Computed values

HISS run on low quartz (SiO₂), C–Ge complex (C_Si–Ge_Si), M_tot = 1 μ_B at q = -1, M_tot = 0 μ_B at q = -2 (remark: one charge is never the lowest (negative U); the same atoms are lower as another defect) finished: total mass-weighted distortion ΔQ (-1/-2) = 4.58 amu^½ Å, peak atomic displacement for the -1/-2 charge-state pair = 0.43 Å
DD-r2SCAN run on alpha-Al2O3 (space group R-3c), Ga on Al's site next to interstitial H, net spin 0 μB at charge +1 and 1 μB at charge 0, in a metastable form at charge +1 (remark: one charge is never the lowest (negative U)) finished: total mass-weighted distortion ΔQ (+1/0) = 2.20 amu^½ Å, peak atomic displacement for the +1/0 charge-state pair = 1.03 Å
DD-r2SCAN run on diamond cubic Si (space group No. 227), Al–Al complex (Al_Si–Al_Si), M_tot = 0 μ_B at q = 0, M_tot = 1 μ_B at q = -1 finished: total mass-weighted distortion ΔQ (0/-1) = 1.41 amu^½ Å, peak atomic displacement for the 0/-1 charge-state pair = 0.15 Å
r²SCAN run on 4H-SiC, As–Cl complex (As_Si–Cl_C), in the hh configuration (C on h, Si on h), M = 0 μB (q = +2) and 1 μB (q = +1), metastable structure at q = +2 (remark: depends on the cell's size) finished: total mass-weighted distortion ΔQ (+2/+1) = 1.38 amu^½ Å, peak atomic displacement for the +2/+1 charge-state pair = 0.24 Å
DD-r2SCAN run on wurtzite GaN (space group P63mc), Li on Ga's site next to Mg on Ga's site, net spin 1 μB at charge 0 and 2 μB at charge -1, in a metastable form at charge -1 finished: total mass-weighted distortion ΔQ (0/-1) = 3.39 amu^½ Å, peak atomic displacement for the 0/-1 charge-state pair = 0.33 Å
HISS run on monoclinic HfO₂ (space group No. 14), Sn–Ta complex (Sn_Hf–Ta_Hf), M_tot = 1 μ_B at q = 0, M_tot = 0 μ_B at q = -1 (remark: one charge is never the lowest (negative U)) finished: total mass-weighted distortion ΔQ (0/-1) = 1.96 amu^½ Å, peak atomic displacement for the 0/-1 charge-state pair = 0.19 Å
r²SCAN run on monoclinic ZrO₂, Se on the O site, on O bonded to 3 Zr at 2.09 Å on average, magnetization 1 μB per cell at charge +3 and 0 μB per cell at charge +2 (remark: it has rearranged away from the named sites; one charge is never the lowest (negative U)) finished: total mass-weighted distortion ΔQ (+3/+2) = 2.11 amu^½ Å, peak atomic displacement for the +3/+2 charge-state pair = 0.21 Å